Computed values

Crystal  Symmetry  Theory  Calculated energy gap [eV]
orthorhombic Ba₂PtGe₃  Fmmm  DFT-r2SCAN  0.00